Simulation summary

FeIn₂Se₃S (P2₁/c, no. 14) by r2SCAN+rVV10 => ρ_calc 5.44 g/cm3, energy relative to competing phases 14 meV/atom, cohesion energy 3.68 eV/atom
BaSrYTaO6 (P21) by r2SCAN meta-GGA => ρ_calc 6.71 g/cm3, energy relative to competing phases 11 meV/atom, cohesion energy 6.76 eV/atom
L12 TiPt₃ (Pm-3m, no. 221) by r2SCAN meta-GGA => shear modulus 119 GPa, modulus of elasticity 308 GPa
SrNiIrO₆ (P-31c, no. 163) by r2SCAN+U => magnetic moment per atom 0.0 μB per atom
CaAg₂WS₄ (Imm2, no. 44) by r2SCAN meta-GGA => ρ_calc 5.36 g/cm3, energy relative to competing phases 233 meV/atom, cohesion energy 4.22 eV/atom, DOS at the Fermi level 0.16 per eV per atom
RbLu(NO₃)₄ (P-42₁c, no. 114) by HSE06 hybrid DFT => ΔEf -1.0 eV/atom
LaMnFeGaGe (Imm2, no. 44) by r2SCAN meta-GGA => magnetic moment per atom 0.2 μB per atom
MoRu₃ (P6₃/mmc, no. 194) by PBEsol+DMFT at 600 K with a fixed double counting => magnetic-ion character at the poorer band edge in DMFT, set to 0 if gapless or if a wide band determines the gap 0.00 %
Cu₂MoO₅ (I4₁/a, no. 88) by r2SCAN+U => ρ_calc 5.34 g/cm3, energy relative to competing phases 62 meV/atom
La₂CuSiN₄ (P1, no. 1) by r2SCAN meta-GGA => magnetic moment per atom 0.0 μB per atom
SnV₃O₉ (Cc, no. 9) by r2SCAN+U => shear modulus 26 GPa, modulus of elasticity 63 GPa
HgCd₂BeTe₄ (P3, no. 143) by r2SCAN+rVV10 => ΔEf -0.4 eV/atom
SrCrSb (P4/nmm, no. 129) by r2SCAN+rVV10 => ρ_calc 5.32 g/cm3, energy relative to competing phases 79 meV/atom, cohesion energy 3.52 eV/atom
CaRuInGe₂ (C2/m, no. 12) by r2SCAN meta-GGA => V/N 21 Å³ per atom
Zn₄Sn₅Sb₆Te (F-43m, no. 216) by r2SCAN+rVV10 => calculated Eg^dir 0.32 eV
B₅C₂ (Cc, no. 9) by r2SCAN meta-GGA => V/N 7 Å³ per atom
Mn₃AgAsTe₂(105) surface (Imm2, no. 44) by r2SCAN+rVV10 (remark: may be polar) => surface energy 0.6 J/m²
GeVO₃ (R-3, no. 148) by r2SCAN+U => ΔEf -2.0 eV/atom
YBiCo2Se5 (P21/m) by r2SCAN+rVV10 => largest site-resolved magnetic moment 1.94 μ_B, Js 0.00 T, spin polarization ratio at the Fermi energy (absolute value) 0.00 %, energy change from FM to the most stable non-FM ordering -119 meV per magnetic atom
BaSiF6 (R-3m) by r2SCAN+rVV10 => ρ_calc 4.53 g/cm3, energy relative to competing phases -183 meV/atom, cohesion energy 5.44 eV/atom [measured: density 4.29 g/cm³ (rhombohedral)]
K2NaMnH6 (Fm-3m) by r2SCAN meta-GGA => largest site-resolved magnetic moment 3.04 μ_B, Js 0.34 T, spin polarization ratio at the Fermi energy (absolute value) 100 %, energy change from FM to the most stable non-FM ordering 31 meV per magnetic atom
Mn₂SnGe (Imm2, no. 44) by r2SCAN meta-GGA => V/N 18 Å³ per atom
CuSn₂O₃ (P2₁/c, no. 14) by r2SCAN+rVV10 => ρ_calc 6.84 g/cm3, energy relative to competing phases 73 meV/atom, cohesion energy 4.66 eV/atom, DOS at the Fermi level 0.05 per eV per atom
In2GeTe (I-42d), (110) surface by r2SCAN+rVV10 => surface energy 0.6 J/m²